r2SCAN meta-GGA predicts that Al2 Cu1 Fe2 [R-3m] has an interband ε2 (3 eV) of 12 and an interband ε2 (5 eV) of 12.
r2SCAN meta-GGA gives Ga1 Pt2 Sn1 Sr1 [P2_1/m] an interband ε2 (0.5 eV) of 66, an interband ε2 (0.75 eV) of 52, an interband ε2 (1 eV) of 32, an interband ε2 (1.25 eV) of 26, an interband ε2 (1.5 eV) of 21 and an interband ε2 (2 eV) of 15.
r2SCAN meta-GGA predicts that Al1 C1 Nb1 Zr1 [P6_3mc] has an interband ε2 (3 eV) of 14 and an interband ε2 (5 eV) of 11.
r2SCAN meta-GGA gives Ge3 La1 Pd2 [I4/mmm] an interband ε2 (0.5 eV) of 57, an interband ε2 (0.75 eV) of 45, an interband ε2 (1 eV) of 40, an interband ε2 (1.25 eV) of 26, an interband ε2 (1.5 eV) of 18 and an interband ε2 (2 eV) of 13.
r2SCAN meta-GGA predicts that In5Bi [Cmmm] has an interband ε2 (0.5 eV) of 213, an interband ε2 (0.75 eV) of 107, an interband ε2 (1 eV) of 66, an interband ε2 (1.25 eV) of 44, an interband ε2 (1.5 eV) of 34 and an interband ε2 (2 eV) of 23.
r2SCAN+rVV10 predicts that Bi1 Pt2 Te3 [P-3m1] has an interband ε2 (0.5 eV) of 71, an interband ε2 (0.75 eV) of 46, an interband ε2 (1 eV) of 46, an interband ε2 (1.25 eV) of 36, an interband ε2 (1.5 eV) of 21 and an interband ε2 (2 eV) of 21.
r2SCAN meta-GGA predicts that Ga1 Ir1 [P2_13] has an interband ε2 (3 eV) of 12 and an interband ε2 (5 eV) of 8.8.
r2SCAN meta-GGA predicts that Co3 Cr2 Ni3 [Pmmm] has an interband ε2 (0.5 eV) of 78, an interband ε2 (0.75 eV) of 55, an interband ε2 (1 eV) of 43, an interband ε2 (1.25 eV) of 39, an interband ε2 (1.5 eV) of 42 and an interband ε2 (2 eV) of 47.
r2SCAN+rVV10 gives As3 La8 Sb1 Te4 [R-3m] an interband ε2 (0.5 eV) of 12, an interband ε2 (0.75 eV) of 6.3, an interband ε2 (1 eV) of 2.8, an interband ε2 (1.25 eV) of 1.3, an interband ε2 (1.5 eV) of 0.91 and an interband ε2 (2 eV) of 2.7.
r2SCAN meta-GGA gives Au1 Ca1 Ge1 Pd1 [P4/nmm] an interband ε2 (0.5 eV) of 48, an interband ε2 (0.75 eV) of 33, an interband ε2 (1 eV) of 26, an interband ε2 (1.25 eV) of 20, an interband ε2 (1.5 eV) of 12 and an interband ε2 (2 eV) of 11.
r2SCAN meta-GGA predicts that In2 Pd1 Pt8 [Immm] has an interband ε2 (0.5 eV) of 134, an interband ε2 (0.75 eV) of 71, an interband ε2 (1 eV) of 51, an interband ε2 (1.25 eV) of 37, an interband ε2 (1.5 eV) of 29 and an interband ε2 (2 eV) of 22.
r2SCAN meta-GGA predicts that ScGaSn2 [P4/mmm] has an interband ε2 (3 eV) of 16 and an interband ε2 (5 eV) of 7.6.
r2SCAN meta-GGA gives α-PdBi2 [C2/m] an interband ε2 (0.5 eV) of 81, an interband ε2 (0.75 eV) of 59, an interband ε2 (1 eV) of 46, an interband ε2 (1.25 eV) of 39, an interband ε2 (1.5 eV) of 35 and an interband ε2 (2 eV) of 28.
r2SCAN+U predicts that RbV3F9 [P6/mmm] has an interband ε2 (0.5 eV) of 0.27, an interband ε2 (0.75 eV) of 0.01, an interband ε2 (1 eV) of 0.63, an interband ε2 (1.25 eV) of 0.79, an interband ε2 (1.5 eV) of 0.17 and an interband ε2 (2 eV) of 0.00.
r2SCAN meta-GGA predicts that Sc12Pd6Bi [Im-3] has an interband ε2 (0.5 eV) of 40, an interband ε2 (0.75 eV) of 54, an interband ε2 (1 eV) of 43, an interband ε2 (1.25 eV) of 33, an interband ε2 (1.5 eV) of 22 and an interband ε2 (2 eV) of 18.
r2SCAN meta-GGA gives B6 Ru1 Tb2 [Pbam] an interband ε2 (0.5 eV) of 13, an interband ε2 (0.75 eV) of 8.0, an interband ε2 (1 eV) of 12, an interband ε2 (1.25 eV) of 15, an interband ε2 (1.5 eV) of 17 and an interband ε2 (2 eV) of 17.
r2SCAN meta-GGA gives Al12 La1 [I4/mmm] an interband ε2 (3 eV) of 11 and an interband ε2 (5 eV) of 3.2.
r2SCAN meta-GGA gives B4 Mo1 Ni2 [Immm] an interband ε2 (0.5 eV) of 63, an interband ε2 (0.75 eV) of 44, an interband ε2 (1 eV) of 37, an interband ε2 (1.25 eV) of 27, an interband ε2 (1.5 eV) of 20 and an interband ε2 (2 eV) of 16.
r2SCAN+rVV10 gives Bi3 Te1 Y4 [I4/mmm] an interband ε2 (0.5 eV) of 3.7, an interband ε2 (0.75 eV) of 1.1, an interband ε2 (1 eV) of 2.8, an interband ε2 (1.25 eV) of 5.8, an interband ε2 (1.5 eV) of 7.0 and an interband ε2 (2 eV) of 9.7.
r2SCAN meta-GGA gives Cu1 La2 Ru2 [C2/c] an interband ε2 (3 eV) of 19 and an interband ε2 (5 eV) of 7.6.
r2SCAN meta-GGA predicts that Au1 Ir2 Sn4 [R-3m] has an interband ε2 (0.5 eV) of 50, an interband ε2 (0.75 eV) of 36, an interband ε2 (1 eV) of 24, an interband ε2 (1.25 eV) of 17, an interband ε2 (1.5 eV) of 17 and an interband ε2 (2 eV) of 15.
r2SCAN meta-GGA gives Ca2 In1 Mg1 [Fm-3m] an interband ε2 (3 eV) of 6.5 and an interband ε2 (5 eV) of 2.2.
r2SCAN meta-GGA gives Al8 La1 Y3 [R3m] an interband ε2 (0.5 eV) of 47, an interband ε2 (0.75 eV) of 41, an interband ε2 (1 eV) of 37, an interband ε2 (1.25 eV) of 33, an interband ε2 (1.5 eV) of 33 and an interband ε2 (2 eV) of 31.
r2SCAN+rVV10 gives Ba2N (dibarium nitride) [P-3m1] an interband ε2 (3 eV) of 7.1 and an interband ε2 (5 eV) of 2.8.